Simulation summary

r²SCAN+rVV10 predicts that monoclinic P21/c ZrO$_{2}$ with 18.8% cation-site Bi doping and 4.69% of O sites vacant for charge compensation (σ = 0, single SQS configuration, Zr$_{26}$Bi$_{6}$O$_{61}$) has an ε$_{r}$^S (static, mean) of 22.1, a smallest principal value of ε$_{r}$^S (static) of 18.9, an intermediate principal clamped static permittivity ε^S of 23.5 and a largest principal static dielectric constant at fixed strain of 24.0.